Computed values

crystal & case & functional & remark & result \\
\hline
gaseous TiCl(OMe)2 & name: chlorodimethoxotitanium & CCSD(T)//ωB97X-D3(BJ) & not checked against measurements; a large triples correction & first vertical ionization energy 7.53 eV \\
gaseous LuH2 & name: lutetium dihydride & PBE0-D3(BJ)//ωB97X-D3(BJ) & not checked against measurements & first vertical ionization energy 6.57 eV; AIE 6.48 eV; EA_vert 0.78 eV; electron affinity (adiabatic) 0.85 eV; vertical detachment energy (VDE) of the anion 0.92 eV \\